The (11-20) surface of Mn₃Fe₄ (R3m, #160) (4.9 Å film) was studied in MACE-MPA-0 (machine-learned potential) (remark: not the ground state), where its surface energy equals 2.7 J/m^2.